Task: estimate the LAK on r2SCAN geometries result for an O atom (bonded to 1 In, 1 Ga and 2 Zn; to 2 Ga and 3 Zn without the defect; 2.97 Å from the defect) at interstitial H (charge +1; as a hydroxyl; nearest metals In at 2.5 Å, Zn at 2.6 Å, In at 2.6 Å, Zn at 2.7 Å and Ga at 2.9 Å) in low-density a-InGaZnO₄ model with ρ = 5.53 g·cm⁻³ (remark: such values missed their lab check; a learned potential made the glass; includes a lasting rearrangement of the glass).
Answer: quadrupole coupling C_Q of ¹⁷O -3.08 MHz